antiperovskite Mn3AlC (space group Pm-3m) (on the lattice of Mn3GaC) was studied in r2SCAN+rVV10, where its average DOS within approximately ±0.2 eV of the Fermi level equals 0.522 states/eV per atom, its spin polarisation near the Fermi level equals -36.64 % and its largest local magnetic moment (spin contribution) equals 3.269 μB. As measured, unstrained Mn3AlC (perovskite type, Pm-3m) has an ordered moment of 1.25 μB (for Mn).
SnWO5 (space group Pmc21) (+1% uniaxial strain along [001]) was studied in r²SCAN, where its lattice constant a equals 3.436 Å, its cell parameter along the b axis equals 11.80 Å, its c-axis lattice parameter equals 5.490 Å, its theoretical density equals 5.706 g/cm³, its avg. NN distance r_NN equals 1.844 Å and its minimum first-shell coordination distance d_min of O equals 1.707 Å.
VSnS4 (space group P3m1) (-0.5% biaxial strain in the (0001) plane) was studied in PET-OMat-S+D3(BJ) (machine-learned potential), where its cell volume per atom equals 20 A^3/atom.
Within PBE0@PBE, Lu2ZrN2S2 (space group P-6m2) is found to have a computed smallest direct gap of 3.031 eV.